First-principles data

H2S adsorbed on the bare a-InGaZnO4 surface (a = amorphous) (molecular adsorption, coverage 0.86 nm⁻²) was studied in r2SCAN+rVV10 (remark: one small patch, and a learned potential made the glass; at best metastable, as a reacted form is lower in r2SCAN+rVV10), where its E_def(surface) equals 0.23 eV, its molecular deformation energy on adsorption equals 0.02 eV, its adsorbate-slab interaction energy, excluding deformation energies equals -1.16 eV, its ΔEc,nl on adsorption (nonlocal dispersion term) equals -0.20 eV, its ΔZPVE upon adsorption equals 0.08 eV and its ω_max of the adsorbate (harmonic) equals 2608 cm⁻¹.